Calculated properties

formula & case & method & remark & lower bound on the wavenumber of the unstable (imaginary) mode at the TS [cm^-1] \\
\hline
OH-functionalized amorphous SiO₂ at 4.1 OH/nm² & etch step (*O)3SiF + CF4(g) → (*O)2SiF2 + *OCF3 (CF4 breaking the Si-O back bond), attack on the 1.63 Å bond of the Si with pre-reaction bonds to F (1.58 Å) and O (1.60, 1.61, 1.63 Å), in a cell of 1.45 nm² & r²SCAN+rVV10 & one patch of a glass that a learned potential made; one site of one small amorphous model; the reference surface relaxed to a lower form; the surface is metastable, as it has a lower form; so low a frequency is only rough & 104 \\
Si0.5Ge0.5(100), with OH on each dimer's Si and H on its Ge, on alternate sides of the row & etch step (*Ge)2(*GeH)Si(OH) + H2O(g) → (*Ge)2Si(OH)2 + *GeH2 (H2O breaking the Si-Ge dimer bond), at the Si that starts bonded to O at 1.66, Ge at 2.39, Ge at 2.39 and Ge at 2.46 Å, whose 2.46 Å bond breaks, 1.22 nm² cell & r²SCAN+rVV10 & one random arrangement of the alloy; so low a frequency is only rough & 190 \\